Computed values

1. Sc-substituted wurtzite AlN (33.3% cation-site substitution), (0001) film at 0% biaxial strain, one quasi-random Al32Sc16N48 cell, single domain: DFT-PBEsol (remark: not checked against measurements) piezoelectric constant e33 2.69 C/m², piezoelectric constant e31 -0.78 C/m², piezoelectric constant e15 -0.25 C/m², piezoelectric constant e31,f of a clamped film -2.71 C/m²
2. amorphous Si₃N₄ with 4.3 NH₂ and 4.3 NH per 100 Å² of surface, reaction [C5H7O2]* + Hf(NMe2)4 → NMe2* + [C5H7O2]Hf(NMe2)3 (Hf(NMe2)4 = tetrakis(dimethylamido)hafnium) at a full inhibitor layer of acetylacetone (enol) (bound by Hacac + NH2* → C5H7O2* + NH3; 3.4 per nm²), less one molecule per cell,, 1.16 nm² cell, gas at 10 Pa: transition-state theory on HSE06-D3(BJ)//r²SCAN+rVV10 (remark: not checked against measurements; from a constrained structure, not a true saddle; its edge-sharing tetrahedra may be unusually reactive; one patch of a glass that a learned potential made; the slab has a lower form; with estimated vibrations) log10 of the rate constant of the reaction from the adsorbed state in s⁻¹ (250 °C) -27.2
3. YCu2Ge2 (I4/mmm), r2SCAN structure: PBEsol + Boltzmann transport with a constant relaxation time (remark: the same calculation in r2SCAN missed its lab check on Hall coefficients for a constant mean free path) ordinary weak-field Hall coefficient at 295 K (negative if electron-like) (field along a) 1.61 ×10⁻¹⁰ m³/C, ordinary weak-field Hall coefficient at 295 K (negative if electron-like) (field along c) 0.577 ×10⁻¹⁰ m³/C, ordinary weak-field Hall coefficient at 295 K (negative if electron-like) (averaged over directions) 1.26 ×10⁻¹⁰ m³/C
4. 1,2,4-triazole adsorbed on bare TiN(100), coverage 0.86 per nm², intact: r²SCAN+rVV10 net Bader charge on the adsorbate -0.03 e, work function change on adsorption -0.02 eV